Simulation summary

We ran r²SCAN+rVV10 on BiSbS3 (space group No. 160) and found that its ΔE_f is -0.38 eV per atom.

When InGaAlP3 (space group No. 8) (-1% strain applied along the [010] axis) is calculated with PBEsol, the cell parameter a is 13.12 Å, the b lattice parameter is 3.910 Å, the lattice constant c is 5.624 Å, the density is 3.879 g/cm3, the mean NN distance is 2.384 Å and the shortest bond length from In to its first coordination sphere is 2.513 Å.

When ScHfCu2 (space group Pm) is calculated with PBEsol (remark: doubtful), the average volume per atom is 16.6 Å3/atom.

We ran HSE06 on a sheet of CrPS4 (+1% biaxial strain in its plane) and found that its calculated E_g is 2.18 eV.